DFT results

r²SCAN predicts that CaLa₄Te₅ (I4/m, No. 87) has a lattice constant a of 10.23 Å and a lattice constant c of 6.472 Å.

r²SCAN gives N substituting for O in CoB2SnO6 (R-3) (1 in 18) a lattice constant a of 4.722 Å, a lattice constant c of 14.88 Å, a mean distance from the doped site to its nearest neighbour of 1.445 Å and a change in volume per atom of -0.134 %.

r²SCAN predicts that Pt incorporated on the Al sublattice in Ti₂AlN MAX phase (25% Pt doping) has a lattice constant a of 2.975 Å, a lattice constant c of 13.53 Å, a mean distance from the doped site to its 12 nearest neighbours of 2.863 Å and a change in volume per atom of -0.820 %.

r²SCAN gives Mn incorporated on the Ir sublattice (site 1 of 2) in Ti₆Ir₇Al₁₆ (Fm-3m, No. 225) (1 of 7 replaced) a lattice constant a of 12.08 Å, a mean distance from the doped site to its 8 nearest neighbours of 2.512 Å and a change in volume per atom of 0.067 %.

r²SCAN gives Cl incorporated on the Si sublattice in pyrite-type SiN₂ (1 of 16 replaced) a lattice constant a of 4.477 Å, a mean distance from the doped site to its 6 nearest neighbours of 2.096 Å and a change in volume per atom of 2.503 %.

r²SCAN predicts that Te incorporated on the S sublattice (next to 2 Be) in MgBe₂S₃ (Cc, No. 9) (1 of 18 replaced) has a lattice constant a of 6.330 Å, a lattice constant b of 11.08 Å, a lattice constant c of 6.234 Å, a mean distance from the doped site to its 2 nearest neighbours of 2.365 Å and a change in volume per atom of 2.431 %.

r²SCAN predicts that Cl substituting for Te (site 1 of 2) in Sc6As2Te3Se (P-1) (1 in 9) has a lattice constant a of 3.973 Å, a lattice constant b of 8.084 Å, a lattice constant c of 9.011 Å, a mean distance from the doped site to its 6 nearest neighbours of 3.032 Å and a change in volume per atom of -0.730 %.

r²SCAN gives Te incorporated on the Se sublattice in Cd₃HgS₃Se (Amm2, No. 38) (1 of 4 replaced) a lattice constant a of 4.233 Å, a lattice constant b of 8.461 Å, a lattice constant c of 11.94 Å, a mean distance from the doped site to its 4 nearest neighbours of 2.771 Å and a change in volume per atom of 1.339 %.

HSE06 gives RbScHgBr₆ (P312, No. 149) a lattice constant a of 7.147 Å, a lattice constant c of 7.650 Å, a density of 3.977 g/cm³, a mean distance to the nearest neighbour of 2.774 Å and a shortest distance between two atoms of 2.663 Å.

r²SCAN gives Mg incorporated on the Hf sublattice in HfNi₂Si₂ (I4/mmm, No. 139) (1 of 5 replaced) a lattice constant a of 3.752 Å, a lattice constant c of 9.549 Å, a mean distance from the doped site to its 16 nearest neighbours of 2.967 Å and a change in volume per atom of 0.730 %.

r²SCAN gives Al substituting for Be in NaBeP (P-6m2) (1 in 12) a lattice constant a of 3.690 Å, a lattice constant c of 4.466 Å, a mean distance from the doped site to its 3 nearest neighbours of 2.270 Å and a change in volume per atom of 1.657 %.

r²SCAN gives MgHfAl₂ (P4/mmm, No. 123) a lattice constant a of 4.194 Å and a lattice constant c of 4.075 Å.

r²SCAN gives In substituting for Sn (next to 3 Ge and 1 Sn) in Sn3Ge3Si2 (Pm) (1 in 12) a lattice constant a of 7.327 Å, a lattice constant b of 4.190 Å, a lattice constant c of 7.303 Å, a mean distance from the doped site to its 4 nearest neighbours of 2.649 Å and a change in volume per atom of -0.158 %.

r²SCAN predicts that CaHf3N (R-3m) has a lattice constant a of 6.479 Å, a lattice constant c of 7.934 Å, a density of 10.18 g/cm³, a mean distance to the nearest neighbour of 2.480 Å and a mean distance from Ca to its 12 nearest neighbours of 3.240 Å.

r²SCAN predicts that η2-AlCu has a lattice constant a of 11.97 Å, a lattice constant b of 4.059 Å and a lattice constant c of 6.845 Å.

r²SCAN predicts that Ge substituting for Ga (site 1 of 2) in YSc2Ga3N6 (C2/m) (1 in 9) has a lattice constant a of 5.451 Å, a lattice constant b of 9.514 Å, a lattice constant c of 5.336 Å, a mean distance from the doped site to its 6 nearest neighbours of 2.113 Å and a change in volume per atom of -0.408 %.